1. Rb2TiF5 (Immm): PBEsol+SOC net moment 0.12 μB per atom
2. CoCu4 (R-3m), (10-11)-oriented surface, film thickness 8.6 Å: DFT-PBEsol net moment 0.32 μB per atom
3. Rb2AgNiF6 (Fm-3m), (110)-oriented surface, film thickness 11.9 Å: DFT-PBEsol net moment 0.10 μB per atom
4. Ti2FeIr (Fm-3m): rMS-RPBEl net moment 0.21 μB per atom
5. La3MnInS7 (P63): DFT (r2SCAN) (remark: not the ground state) net moment 0.42 μB per atom
6. Ti2Cu3Si (P63/mmc): DFT (LDA) net moment 0.00 μB per atom
7. VS (P-6m2), (11-20)-oriented surface, film thickness 7.8 Å: DFT-PBEsol net moment 0.40 μB per atom
8. Ta4CoIr5Al6 (I-42m): SOGGA net moment 0.07 μB per atom
9. CoCrAs2 (Pmn21), (100)-oriented surface, film thickness 3.5 Å: DFT (r2SCAN) net moment 1.01 μB per atom
10. TiAu, (100)-oriented slab, thickness ≈ 14 Å, Pt substituted for the outermost Au: hybrid DFT (HSE06) (remark: doubtful) net moment 0.64 μB per atom
11. BaCo2F6 (P-31m): HISS net moment 0.67 μB per atom
12. Ca3MnGa3Ge2, (10-10)-oriented slab, film thickness ~12 Å, plane indexed on the ordered lattice, Y replacing the outermost Ca atoms: DFT (r2SCAN) net moment 0.43 μB per atom
13. Mn5Ga6 (Immm): DFT (r2SCAN) net moment 1.46 μB per atom
14. CoPt4Ni4 (I4/mmm): DFT (r2SCAN) net moment 0.76 μB per atom
15. Co2Ag (P-3m1), (10-10) surface, 6.8 Å film: hybrid DFT (HSE06) (remark: doubtful: the cells may be in different spin or electronic states, so their differences needn't come from the stated change) net moment 1.35 μB per atom
16. VRhSb (F-43m): DFT (LDA) net moment 0.33 μB per atom
17. Ru5Co4Ni (P4/m): PBEsol+SOC (remark: doubtful) net moment 0.34 μB per atom
18. CoPt3Cu3Ni (C2): DFT (r2SCAN) net moment 0.42 μB per atom
19. RbMgCrBr6 (P312): optPBE-vdW net moment 0.33 μB per atom
20. Fe7Co2 (P-3m1), (0001)-oriented surface, film thickness 7.3 Å: vdW-DF2 net moment 2.46 μB per atom
21. Rb2MnHgCl6 (R-3), (11-20)-oriented surface, film thickness 10.9 Å: hybrid DFT (HSE06) (remark: not the ground state) net moment 0.50 μB per atom
22. CoCuAl3 (R3m), (11-20)-oriented surface, film thickness 5.5 Å: DFT-PBEsol net moment 0.26 μB per atom
23. Co3Al2Si (P4/mmm), (110)-oriented surface, film thickness 3.9 Å: hybrid DFT (HSE06) net moment 0.68 μB per atom
24. Co2Pt3Cu (P4/mmm), (110)-oriented surface, film thickness 7.6 Å: DFT (r2SCAN) net moment 0.84 μB per atom
25. Sr2IrNiO6 (I4/m), (100) surface, 5.5 Å film: DFT-PBEsol net moment 0.29 μB per atom
26. perovskite YbVO3: DFT (r2SCAN) (remark: 4f moments left out) net moment 0.20 μB per atom
27. Ti2MnSeS5 (Cm): DFT (r2SCAN) net moment 0.33 μB per atom
28. CrFe3Ir4 (I4/mmm), (100) surface, 5.6 Å film: DFT-PBEsol (remark: doubtful) net moment 0.94 μB per atom
29. Mn2CuAs2O8 (P-1), (001)-oriented surface, film thickness 18.5 Å: hybrid DFT (HSE06) net moment 0.85 μB per atom
30. MnAl (P4/mmm), (101)-oriented surface, film thickness 10.7 Å: HISS net moment 1.86 μB per atom
31. UCuAs2 (P4/nmm), (100)-oriented surface, film thickness 3.9 Å: DFT (LDA) net moment 0.25 μB per atom
32. RuCoNi2 (R-3m), (11-20)-oriented surface, film thickness 7.6 Å: mTASK net moment 1.19 μB per atom